Simulation summary

According to RPBE at r²SCAN's lattice, a F dopant on an O site complexed with a P dopant on a Si site in zircon-type HfSiO4 (charge -4, C1 symmetry) has a bond length P-O (at the defect) of 1.681 Å and a mean distance from F to 2 Hf neighbours (for the defect's F) of 2.146 Å.